Computed values

Within r²SCAN, Pt replacing Ga in zincblende gallium phosphide (F-43m) (N↑ − N↓ equivalent to 2 μB at q = +1 and 3 μB at q = 0) (remark: the spin is unsure; from an extrapolated curve; such barriers missed their lab check, and real ones can be far lower) is found to have a classical capture barrier from the configuration-coordinate curves (hole capture at charge 0) of 0.04 eV.
Pt on Al's site in α-Al2O3 (R-3c) (net spin 2 μB at charge -1 and 1 μB at charge -2) was studied in DD-r²SCAN (remark: one charge is never the lowest (negative U); from an extrapolated curve; such barriers missed their lab check, and real ones can be far lower), where its classical capture barrier from the configuration-coordinate curves (electron capture at charge -1) equals 0.23 eV.
Al replacing Hf complexed with Al replacing Hf in baddeleyite-type hafnium oxide (net spin moment: 1 μB for charge -1, 0 μB for charge -2, metastable defect configuration for charge -2) was studied in DD-r²SCAN (remark: one charge is never the lowest (negative U); one vibration describes it poorly; the carrier changes its orbital on the way; the host also self-traps holes; from an extrapolated curve; such barriers missed their lab check, and real ones can be far lower), where its classical capture barrier from the configuration-coordinate curves (hole capture at charge -2) equals 0.00 eV.
F on O's site next to a vacancy of In in bixbyite In2O3 (Ia-3) (on the In site with 6 O neighbours at a mean 2.19 Å, net spin 2 μB at charge +2 and 1 μB at charge +1) was studied in r²SCAN (remark: the same atoms are lower as another defect; one charge would lose its carrier to a band; from an extrapolated curve; such barriers missed their lab check, and real ones can be far lower), where its classical capture barrier from the configuration-coordinate curves (electron capture at charge +2) equals 0.28 eV and its Marcus capture barrier (electron capture at charge +2) equals 0.58 eV.
Vanadium replacing Sn in cassiterite (tin dioxide) (N↑ − N↓ equivalent to 0 μB at q = +1 and 1 μB at q = 0) was studied in HSE06 (remark: such barriers missed their lab check, and real ones can be far lower), where its classical capture barrier from the configuration-coordinate curves (electron capture at charge +1) equals 0.07 eV, its Marcus capture barrier (electron capture at charge +1) equals 0.14 eV, its classical capture barrier from the configuration-coordinate curves (hole capture at charge 0) equals 0.03 eV and its Marcus capture barrier (hole capture at charge 0) equals 0.00 eV.
Sn replacing Ga complexed with an In vacancy in InGaZnO4 (IGZO) (P2/m) (cation-ordered structure, In site coordinated by 6 O, average distance 2.19 Å, total magnetic moment 1 μB for q = -1 and 0 μB for q = -2) was studied in HISS (remark: the same atoms are lower as another defect; from an extrapolated curve; such barriers missed their lab check, and real ones can be far lower), where its classical capture barrier from the configuration-coordinate curves (hole capture at charge -2) equals 0.07 eV.
C replacing O complexed with an O vacancy in monoclinic gallium oxide (first O site 3-coordinate by Ga, mean 1.91 Å, second O site 4-coordinate by Ga, mean 2.01 Å, spin-only moments 1 μB (charge +1) and 0 μB (charge 0), charge 0 in a higher-lying local minimum) was studied in DD-r²SCAN (remark: one charge is never the lowest (negative U); such barriers missed their lab check, and real ones can be far lower), where its classical capture barrier from the configuration-coordinate curves (electron capture at charge +1) equals 0.02 eV and its Marcus capture barrier (electron capture at charge +1) equals 0.04 eV.
Ir replacing Al in w-aluminum nitride (N↑ − N↓ equivalent to 0 μB at q = +2 and 1 μB at q = +1) was studied in HSE06 (remark: such barriers missed their lab check, and real ones can be far lower), where its classical capture barrier from the configuration-coordinate curves (hole capture at charge +1) equals 0.27 eV and its Marcus capture barrier (hole capture at charge +1) equals 0.23 eV.